[r2SCAN meta-GGA] HfMoN in P3m1, on the lattice of HfMoC: basal-plane ρλ = 14.07 10⁻¹⁶ Ω m², c-axis resistivity–mean free path product = 13.40 10⁻¹⁶ Ω m²
[r2SCAN meta-GGA] TaC2 in P6/mmm, on the lattice of TaB2: basal-plane ρλ = 4.266 10⁻¹⁶ Ω m², c-axis resistivity–mean free path product = 4.843 10⁻¹⁶ Ω m²
[DFT (PBEsol)] Cd1 Ti2 in I4/mmm, under biaxial strain of -0.8% in the (001) plane: basal-plane ρλ = 13.07 10⁻¹⁶ Ω m², c-axis resistivity–mean free path product = 27.58 10⁻¹⁶ Ω m², ΔE vs. the undeformed cell = 1.099 meV/atom, mean in-plane stress (negative in compression) = -1.431 GPa
[DFT (PBEsol)] N2 Nb1 V1 in P-6m2, in the HfNbN2 lattice: basal-plane ρλ = 19.63 10⁻¹⁶ Ω m², c-axis resistivity–mean free path product = 15.40 10⁻¹⁶ Ω m²